First-principles data

Crystal & Space group & Theory & Result \\
\hline
cubic Li6FeH8 & Fm-3m, cubic & r²SCAN shifted to the HSE06 gap & static refractive index n(0) 1.82; electronic part of the relative permittivity (ε_el) 3.31; n(589 nm) 1.86; Abbe coefficient 27; E_onset (direct absorption, α = 1/μm) 3.54 eV; calculated optical absorption onset relative to E_g 0.43 eV \\
hexagonal Ca5Al5Bi & P-6m2, hexagonal & DFT-r2SCAN & Al 3p orbital occupancy per atom 2.7; centroid of the occupied Al 3p PDOS (E_F = 0) -2.69 eV; Bi 6s orbital occupancy per atom 1.9; centroid of the occupied Bi 6s PDOS (E_F = 0) -11.12 eV; Bi 6p orbital occupancy per atom 4.7; centroid of the occupied Bi 6p PDOS (E_F = 0) -2.57 eV \\
hexagonal Nb4AuInC2 & P-6m2, hexagonal & DFT-r2SCAN & Nb 4d partial density of states at the Fermi level per eV per Nb atom 0.62; Au 5d partial density of states at the Fermi level per eV per Au atom 0.14; In 5s partial density of states at the Fermi level per eV per In atom 0.004; In 5p partial density of states at the Fermi level per eV per In atom 0.072; C 2p partial density of states at the Fermi level per eV per C atom 0.043 \\
monoclinic C11H9N3O2 & P21, monoclinic & r²SCAN+rVV10 & d_NN(H–N) 1.01 angstrom; d_NN(C–H) 1.08 angstrom; d_NN(C–O) 1.23 angstrom; smallest nitrogen–nitrogen separation d_min 1.31 angstrom; d_NN(C–N) 1.32 angstrom; smallest carbon–carbon separation d_min 1.35 angstrom \\
VRh2Cu & P4/mmm & DFT-r2SCAN & imaginary part of the dielectric constant due to interband transitions at 0.5 eV 42; imaginary part of the dielectric constant due to interband transitions at 0.75 eV 58; imaginary part of the dielectric constant due to interband transitions at 1 eV 62; imaginary part of the dielectric constant due to interband transitions at 1.25 eV 58; imaginary part of the dielectric constant due to interband transitions at 1.5 eV 54; imaginary part of the dielectric constant due to interband transitions at 2 eV 49 \\
orthorhombic NiRuPt2 & Pmmm, orthorhombic & DFT-r2SCAN & density of states at the Fermi level 1.09 per eV per atom \\
hexagonal Ti2TlC & P63/mmc, hexagonal & DFT-r2SCAN & imaginary part of the dielectric constant due to interband transitions at 3 eV 14; imaginary part of the dielectric constant due to interband transitions at 5 eV 11 \\
orthorhombic InSn4Te5 & Immm, orthorhombic & r²SCAN+rVV10 & imaginary part of the dielectric constant due to interband transitions at 0.5 eV 61; imaginary part of the dielectric constant due to interband transitions at 0.75 eV 25; imaginary part of the dielectric constant due to interband transitions at 1 eV 22; imaginary part of the dielectric constant due to interband transitions at 1.25 eV 38; imaginary part of the dielectric constant due to interband transitions at 1.5 eV 44; imaginary part of the dielectric constant due to interband transitions at 2 eV 46 \\